Simulation summary

* the reaction IrF* → Ir* + F* on Ir(111) precovered with 3.9 C per nm², 1.03 nm² cell: optB88-vdW//rev-vdW-DF2 (remark: this method puts whole depositions too far uphill; the search may have missed a lower arrangement of the layer) reaction energy with each species adsorbed separately 1.34 eV
* HBr attack on a TaO(OH)₂-OTaO(OH)₂ cluster representing Ta₂O₅ with Ta–O bond rupture in aqueous medium, with 3 extra waters treated explicitly, 1 mol L⁻¹ preassembled etchant, metal first coordinates the incoming group: ωB97M-V/C-PCM//B3LYP-D4 (remark: this method missed its lab check; the change with temperature is unreliable; the metal has fewer neighbors than in many solids, so may react far more easily than its film; the metal may hold too few waters; ωB97M-V's barriers on metals are below measured ones; forms with a further bridge, which can be much lower, were left out) log10 of the Eyring rate constant per bond (s⁻¹) at 80 °C and 1 M preassociated etchant 0.5
* rearranged OH-terminated amorphous InGaZnO₄ after adsorption of 6.9 HCl/nm², removal of one surface atom as GaCl3(g), 1.16 nm² surface cell: r2SCAN+rVV10 (remark: not checked against measurements; a rebuilt layer, which a real surface needn't reach; an upper bound; one patch of a glass that a learned potential made) minimum removal energy over the sites sampled, any ligands coming from the surface 4.80 eV
* 4H-SiC, oxygen–nitrogen defect pair (Oᵢ–Nᵢ), 4H polytype, charge +1, Cs symmetry, local vibrational mode: the 2nd highest of 5 found about its light atoms: r2SCAN meta-GGA fractional contribution to the mode kinetic energy from a C neighbour 1.45 Å away from the O of the defect 0.44, fraction of the mode's kinetic energy localized on the defect's O atom 0.26, fraction of the mode's kinetic energy localized on the defect's N atom 0.20, fractional contribution to the mode kinetic energy from a C neighbour 1.44 Å away from the N of the defect 0.02, fractional contribution to the mode kinetic energy from a Si neighbour 1.63 Å away from the N of the defect 0.02, vibration angle of the defect's O atom with respect to the c-axis 15 degrees
* a bilayer of H-WSTe (Te-W-S from the bottom) on WSe2 sliding from AbA BaB to AbA CbC stacking, sites lettered from the bottom, anions in capitals, strained to a common lattice: rev-vdW-DF2 (remark: not checked against measurements) in-plane lattice constant 3.322 angstrom, change in the electrostatic potential jump, upper minus lower vacuum 24.8 mV, switchable 2D sheet polarization (half the size of the change in dipole per area normal to the plane) 0.110 pC/m
* (101)-oriented α-cristobalite SiO₂ with a single-silanol surface concentration of 4.9 × 10¹⁴ cm⁻², Zr atom (in C12H34N4Zr; bonded to 4 N, and to O of the surface) of reacted Zr(NEtMe)4 (turned into C12H34N4Zr (with H2 from the slab, on O)), surface coverage 0.61 nm⁻²: r2SCAN ΔSCF on r2SCAN+rVV10 geometries (remark: not checked against measurements; other products may be lower; less sure for a transition metal in a compound) core-level Zr 3d5/2 binding-energy shift (relative to Zr bonded to 4 N in gaseous Zr(NEtMe)4) 1.75 eV, initial-state part of the Zr 3d5/2 shift (relative to Zr bonded to 4 N in gaseous Zr(NEtMe)4) 2.13 eV, final-state (screening) part of the Zr 3d5/2 shift (relative to Zr bonded to 4 N in gaseous Zr(NEtMe)4) -0.38 eV
* amorphous HfO2 between TiN(001) electrodes with 5.2 more O per nm², O atom (bonded to 1 B at 1.42 Å, 1 Ti at 2.06 Å and 1 Hf at 2.12 Å; bonded to the added B; 1.9 Å into the amorphous HfO2 from the electrode's outer plane) at interstitial B (2.4 Å into the amorphous HfO2 from the electrode's outer plane) in a stack: LAK ΔSCF on r2SCAN geometries (remark: atoms' shifts narrowly missed their lab check; one small model of the interface; the stack has a lower, rebuilt form; includes a wider rearrangement of the stack) O 1s core-level shift relative to the same atom in the defect-free structure 1.70 eV
* 2-atom Ir cluster on chlorinated monoclinic HfO2(-111), with 2.3 terminal Cl and 6.9 bridging Cl per nm², lowest-energy configuration found, surface reaction allowed: HSE06+D3(BJ)//r2SCAN+rVV10 (remark: the same calculation in r2SCAN+rVV10 missed its lab check; may include a change of the surface itself; it reacts with the surface, and a lower structure may well be missing) binding energy per atom relative to isolated adatoms (positive = bound) 0.61 eV, cohesive energy per atom of the adsorbed cluster, including its bonding to the surface, vs. free atoms (positive = bound) 4.44 eV